Calculated properties

We ran r2SCAN+rVV10 on HfCl4 adsorbed on α-quartz SiO2(0001) with 9.7 F per nm² (coverage 0.70 per nm², intact) (remark: not checked against measurements) and found that its adsorption energy (negative if bound) is -0.47 eV.
When adsorbed atomic oxygen on the pristine α-Al₂O₃(0001) surface (coverage of 0.73 × 10¹⁴ cm⁻²) is calculated with RPA+rSE@PBEsol//r2SCAN+rVV10 (remark: not checked against measurements), the adsorption energy (negative if bound) is -1.95 eV.